Simulation summary

crystal	symmetry	theory	result
F5 Mo1 Tl2	C2/c, No. 15	r2SCAN+U	b-axis hole effective mass 6.3 m_e; hole effective mass at 9 degrees from the crystallographic a direction 8.8 m_e; m$_h$* (9° from c*) 35 m_e
Fe4 W1 Zn1	F-43m, No. 216	r2SCAN	optical absorption per unit volume of a small spherical particle in water between 400 and 700 nm 11 μm²/μm³; optical absorption per unit volume of a small spherical particle in water between 700 and 1350 nm 3.8 μm²/μm³
In1 S2 Ti1	R-3m, No. 166	r2SCAN	elastic constant C$_{11}$ 111 GPa; elastic constant C$_{12}$ 33.4 GPa; elastic constant C$_{13}$ 9.2 GPa; elastic constant C$_{33}$ 101 GPa; elastic constant C$_{44}$ 7.9 GPa; elastic constant C$_{14}$ -0.6 GPa
Ge1 K1 Rb1 S3	C2/m, No. 12	r2SCAN+rVV10	principal component of the electric field gradient at the rubidium site 3.06 ×10²¹ V/m²; η of the EFG at Rb 0.06; modulus of the rubidium nuclear quadrupole coupling e²Qq/h 9.88 MHz; highest NQR transition frequency for Rb 4.94 MHz; principal component of the electric field gradient at the potassium site -0.89 ×10²¹ V/m²; η of the EFG at K 0.95
Cl6 Mn1 Pb1 Tl2	P-1, No. 2	r2SCAN+U+rVV10	number of 6s electrons per thallium atom in filled states 2.0; centre of gravity of the occupied Tl 6s states with respect to the top of the valence band -3.47 eV; number of 6p electrons per thallium atom in filled states 0.7; number of 6s electrons per lead atom in filled states 2.0; centre of gravity of the occupied Pb 6s states with respect to the top of the valence band -6.23 eV; number of 6p electrons per lead atom in filled states 1.3
Pt6 Zn5 Zr1	Cmmm, No. 65	r2SCAN	elastic constant C$_{11}$ 260 GPa; elastic constant C$_{12}$ 167 GPa; elastic constant C$_{13}$ 154 GPa; elastic constant C$_{22}$ 264 GPa; elastic constant C$_{23}$ 159 GPa; elastic constant C$_{33}$ 259 GPa
Ga8 Ir3 Sr3	Immm, No. 71	r2SCAN	worst-axis ρ$_{0λ}$ 26.6 ×10⁻¹⁶ Ω m²
Ag2 Ba1 S2 Se2 Si1	C2, No. 5	r2SCAN+rVV10	electron effective mass at 5° from the c axis 0.19 m_e; electron effective mass m$_e$* along the b direction 0.26 m_e; m$_e$* (5° from a*) 0.41 m_e